First-principles data

4H-silicon carbide, N incorporated on the C sublattice paired with the N interstitial, 4H polytype, charge +1, spin 1/2, on the quasi-cubic site of C, about Cs symmetry, nucleus: Si with 4 C at 1.80 to 1.88 Å, 1.8 Å from the atom with the most spin, mean of 2 alike; HSE (remark: the isotropic part lacks core polarization); ²⁹Si isotropic hf coupling (Axx + Ayy + Azz)/3 34.4 MHz; A_dip(²⁹Si) (A∥ = A_iso + 2A_dip) 0.95 MHz
diamond cubic Si (Fd-3m), In on Si's site next to Sn on Si's site, charge 0, spin 1/2, about C3v symmetry, nucleus: Si with 3 Si at 2.34 to 2.35 Å and 1 Sn at 2.52 Å, 2.52 Å from the atom with the most spin, mean of 3 alike; DD-PBE0 on HSE06 geometries (remark: the isotropic part lacks core polarization); ²⁹Si isotropic hf coupling (Axx + Ayy + Azz)/3 2.45 MHz; A_dip(²⁹Si) (A∥ = A_iso + 2A_dip) -3.53 MHz
beta-Si3N4 (P63/m), Fe on Si's site, charge +1, spin 5/2, about Cs symmetry, nucleus: Si with 4 N at 1.72 to 1.74 Å, 3.03 Å from the atom with the most spin, mean of 4 alike; PBEsol on HSE06 geometries (remark: a state with opposed spins is lower; not HSE06's ground state; not a gapped ground state in this method; the isotropic part lacks core polarization); ²⁹Si isotropic hf coupling (Axx + Ayy + Azz)/3 -4.44 MHz; A_dip(²⁹Si) (A∥ = A_iso + 2A_dip) -0.61 MHz
alpha-quartz silicon dioxide (P3221, trigonal), B incorporated on the Si sublattice paired with P incorporated on the Si sublattice, charge +1, spin 1/2, about C1 symmetry, nucleus: Si with 4 O at 1.59 to 1.67 Å, 1.67 Å from the atom with the most spin; DD-PBE0 on HSE06 geometries (remark: the isotropic part lacks core polarization); ²⁹Si isotropic hf coupling (Axx + Ayy + Azz)/3 20.7 MHz; A_dip(²⁹Si) (A∥ = A_iso + 2A_dip) -0.62 MHz